Calculated properties

* MoNi2Zn in P4/mmm: rMS-RPBEl formation energy -0.13 eV/atom